Calculated properties

formula, symmetry, functional, formation energy [eV per atom], measured
orthorhombic V6SiC4, "Cmcm, no. 63", r2SCAN meta-GGA, -0.6, -
hexagonal Ag3Sn, "P-6m2, no. 187", r2SCAN meta-GGA, 0.1, "Ag3Sn (ε, Pmmn): formation enthalpy = -16.7 kJ/mol (298 K, nominal composition Ag0.744Sn0.256, tin solution calorimetry)"
rhombohedral Hf2CrMn3, "R-3m, no. 166", r2SCAN meta-GGA, -0.1, -
hexagonal WMo2Te4Se2, "P-6m2, no. 187", r2SCAN+rVV10, -0.4, -
Pd8AgBi2, Immm, r2SCAN meta-GGA, -0.2, -
Ca2Cu5Au5, Pmmm, r2SCAN meta-GGA, -0.4, -
Pd2MnSi, Cmcm, r2SCAN meta-GGA, -0.6, -
orthorhombic Mg2Pt2In, "Immm, no. 71", r2SCAN meta-GGA, -0.7, -
MnCo2, Cmcm, r2SCAN meta-GGA, -0.1, -
rhombohedral Rb3Na2AuSb2, "R-3m, no. 166", r2SCAN+rVV10, -0.6, -
monoclinic Fr3PuF7, "Cm, no. 8", r2SCAN+U, -3.4, -
La3NiIr, C2/m, r2SCAN meta-GGA, -0.5, -
tetragonal Mg4ZnIn3, "P4/mmm, no. 123", r2SCAN meta-GGA, -0.1, -
Pt2PoO4, I41/a, r2SCAN meta-GGA, -0.7, -
tetragonal Ba2MgPt4Ga3, "P-4m2, no. 115", r2SCAN meta-GGA, -0.9, -
tetragonal Sc3Pd12Ga, "P4/mmm, no. 123", r2SCAN meta-GGA, -0.8, -
orthorhombic BaCaGa2, "Cmcm, no. 63", r2SCAN meta-GGA, -0.5, -
orthorhombic RuOI2, "Immm, no. 71", r2SCAN+rVV10, -0.5, -
C7H8O, P21, r2SCAN+rVV10, -0.2, -
triclinic K4P4O12·2H2O, "P-1, no. 2", r2SCAN meta-GGA, -2.1, "K2H2P2O7 (phase not stated): formation enthalpy = -2815.8 kJ/mol, or -2.2449 eV/atom (298 K)"
orthorhombic Eu2Ir2GeC, "Immm, no. 71", r2SCAN meta-GGA, -0.6, -
cubic ZrCo4Sn, "F-43m, no. 216", r2SCAN meta-GGA, -0.2, -
triclinic Cs2SrPu3O12, "P-1, no. 2", r2SCAN+U, -2.6, -
Y3Ni2Zn9, Immm, r2SCAN meta-GGA, -0.4, -
orthorhombic Gd2OsB6, "Pbam, no. 55", r2SCAN meta-GGA, -0.6, -
trigonal TlBaNpCl6, "P-31c, no. 163", r2SCAN+U, -2.3, -
orthorhombic Tm2S2ICl, "Pmm2, no. 25", r2SCAN+rVV10, -2.3, -
monoclinic K4SiO4, "P21/c, no. 14", r2SCAN meta-GGA, -2.2, -
orthorhombic KAc2I7, "Cmmm, no. 65", r2SCAN+rVV10, -1.7, -
monoclinic CaMn3N3, "P21/m, no. 11", r2SCAN meta-GGA, -0.8, -
orthorhombic YNi5Al7, "Imm2, no. 44", r2SCAN meta-GGA, -0.6, -
tetragonal Ni9Al2As, "P4/mmm, no. 123", r2SCAN meta-GGA, -0.3, -